Simulation summary

reaction IrF* → Ir* + F* on Ir(211) precovered with 7.3 CO per nm², 1.09 nm² cell | harmonic transition-state theory on optB88-vdW//rev-vdW-DF2 (remark: the same calculation in rev-vdW-DF2 missed its lab check on clean surfaces' barriers; the layer rearranges into a higher form than its reference, and a lower one may exist; the layer has a lower arrangement that the search missed) | log10 of the forward rate constant in s⁻¹ (200 °C): 3.4 | log10 of the forward rate constant in s⁻¹ (300 °C): 4.9 | log10 of the forward rate constant in s⁻¹ (400 °C): 6.0